Simulation summary

Within r²SCAN+rVV10, trigonal W₂CrSe₄Te₂ in No. 156 (at 6 GPa) is found to have a computed smallest direct gap of 0.815 eV.
Within HSE06 hybrid DFT, Cd4SSe3 in Pmm2 is found to have a computed band gap of 1.57 eV.
Within r2SCAN meta-GGA, rhombohedral Zr₄NbCN₄ in No. 160 is found to have a volume of 12.0 Å³/atom.
Within HSE06 hybrid DFT, Na2O in P42/mnm is found to have a computed smallest direct gap of 2.426 eV.
monoclinic AgZn₂GaS₄ in No. 5 was studied in MACE-MPA-0 (machine-learned potential), where its volume equals 21.2 Å³/atom.
Within HSEsol, tetragonal Y₂Zn₂Cd in No. 127 (on the lattice of Y2Zn2In) (remark: doubtful) is found to have a density of states within about 0.2 eV of the Fermi level of 0.744 states/eV per atom.
Ba4Hf3Se10 in I4/mmm was studied in r²SCAN+D3(BJ), where its hole mass (harmonic mean over directions) equals 0.666 m_e.
Within r2SCAN meta-GGA, LaScPd2InGa in P2/m is found to have a formation energy of -0.85 eV/atom.
hexagonal NaCuSe in No. 194 was studied in DFT (PBEsol) (remark: doubtful), where its Poisson's ratio (Hill average) equals 0.279, its transverse speed of sound in a polycrystal equals 2.216 km/s and its elastic Debye temperature equals 271.6 K.
Within DFT (PBEsol), orthorhombic PbMgSe₂ in No. 26 is found to have a formation energy of -0.76 eV/atom.
monoclinic BaVO₃ in No. 11 (on the lattice of SrVO3) was studied in MACE-MPA-0 (machine-learned potential) (remark: doubtful: it relaxed to a cell whose proportions differ from the given one's by over 8%), where its shear modulus (Hill average) equals 16.08 GPa, its Young's modulus (Hill average) equals 43.80 GPa, its Poisson's ratio (Hill average) equals 0.362, its longitudinal speed of sound in a polycrystal equals 3.967 km/s, its transverse speed of sound in a polycrystal equals 1.845 km/s and its elastic Debye temperature equals 242.4 K.
Within HSE06+D3(BJ), As4Se2S3 in C2/c is found to have an onset of strong absorption (10 per μm) of 2.232 eV, a reflectance at 589 nm of 32.19 %, a refractive index at 589 nm of 3.612, a refractive index at 193 nm of 2.068 and an extinction coefficient at 193 nm of 1.823.
Within TM, trigonal Fr₂KI₃ in No. 164 (P-3m1 order with 33% unlike pairs) is found to have a computed band gap of 3.56 eV.
Within MACE-MPA-0 (machine-learned potential), W3Hf2Ta3C8 in P2/m is found to have a volume of 11.1 Å³/atom.
CuO in R3m (+0.8% biaxial strain in the (0001) plane) was studied in r2SCAN meta-GGA, where its lattice constant a equals 3.143 Å, its lattice constant c equals 23.61 Å, its density equals 5.883 g/cm³, its mean distance to the nearest neighbour equals 1.924 Å, its shortest distance from O to its first shell of neighbours equals 1.923 Å and its longest distance from O to its first shell of neighbours equals 1.948 Å. Experimentally, unstrained CuO (monoclinic, C2/c) has a density of 6.4 g/cm³ (298 K).
monoclinic C₁₂H₈AgN₅O₃ in No. 5 (at 1 GPa) was studied in HISS, where its mean electron effective mass equals 1.89 m_e.
orthorhombic Pb₂PdO₃ in No. 71 was studied in DFT (PBEsol), where its elastic Debye temperature equals 238.9 K.
rhombohedral Sb₄Al₃PAs₆ in No. 160 was studied in r²SCAN-L, where its density of states within about 0.4 eV of the Fermi level equals 0.129 states/eV per atom.
Ge3Si3N8 in R3 (+1.5% biaxial strain in the (0001) plane, other dimensions held) was studied in DD-r²SCANH, where its computed smallest direct gap equals 4.828 eV.
cubic ZrB₁₂ in No. 225 was studied in r²SCAN+SOC, where its density of states within about 0.4 eV of the Fermi level equals 0.095 states/eV per atom.
VPO5 in P4/nmm (started as P4/n) was studied in HSE06 hybrid DFT (remark: doubtful: it relaxed to a cell whose proportions differ from the given one's by over 8%), where its computed smallest direct gap equals 3.458 eV, its shear modulus (Hill average) equals 28.15 GPa, its Young's modulus (Hill average) equals 70.34 GPa, its elastic constant C11 equals 264.2 GPa, its elastic constant C12 equals 94.33 GPa and its elastic constant C13 equals 7.00 GPa.
Within DFT-LDA, In4SiS3 in P2/c is found to have a computed band gap of 0.00 eV.
monoclinic KAlSe₂ in No. 15 was studied in DFT (PBEsol), where its volume equals 29.3 Å³/atom.
Within HSE06 hybrid DFT, rhombohedral W₃VCrN₅ in No. 160 (remark: not the ground state) is found to have a net magnetic moment of 0.48 μB/atom.